With HSE06, we obtain for interstitial N (N(i)) in β-Si3N4 (charge -2, spin 1/2, about C1 symmetry) (remark: this charge is never the stable one) a total nitrogen spin population of 1.00 electrons and a total silicon spin population of 0.00 electrons.